Crystal  Symmetry  System  Method  Remark  Result
Hf2CrN3  Immm, no. 71  (001) surface, film 9.2 angstroms in thickness  PBEsol+SOC  doubtful: it includes the strain energy of another functional's geometry  γ_surf 3.1 J/m2
thallium(I) fluoride  Pbcm, no. 57  atomically thin sheet, 2L  HSE06@PBE  -  calculated band gap 4.1 eV
kesterite-type Cu2ZnGeTe4  -  Sn atom occupying a Zn lattice site, 1 of 4 replaced  MACE-MPA-0 (machine-learned potential)  -  substitution energy 0.9 eV
MgTaRh2  P4/mmm, no. 123  -  r2SCAN-L  -  cell volume per atom 16 Å3/atom
Sr5Cu2O8  I4/mmm  Ca substituting for Sr (site 2 of 2), 1 in 15  r2SCAN+rVV10+SOC  -  substitution energy -0.2 eV
FeAu4  -  (101) thin film, ~8 Å thick ({551} of the parent cubic lattice)  GGA-PBEsol  -  calculated band gap 0.0 eV
CmPd3  -  (111) thin film, approx. 7 Å thick, with Pb on the outermost Cm sites  HSE  -  magnetic moment 0.6 μ_B/atom
FePt3Ga  C2/c, no. 15  (100) surface, film 6.5 angstroms in thickness  HSE  -  near-Fermi-level density of states (DOS, window half-width ≈ 0.2 eV) 0.251 states/eV per atom; largest local spin magnetic moment μ_spin 3.711 Bohr magnetons